Simulation summary

Compound	Symmetry	System	Method	IP [eV]
PtS2	P-3m1	sheet, 1 layer	LDA	6.6